formula	symmetry	theory	volume [Å³ per atom]
CuP4Se4I	Cmce	r²SCAN+rVV10	27.3
CaPbTe2	R-3m	r²SCAN+rVV10	33.4
MgZrN2	I41/amd	r²SCAN	11.4
PdSO3	P21/m	vdW-DF3-opt2	14.4
Fe9O10	P-1	r²SCAN+U	10.6
Y4CoSn8	Pmm2	r²SCAN	25.0
SrCu6As4	P-6m2	r²SCAN	16.0
ErNiRu	Imma	r²SCAN	16.0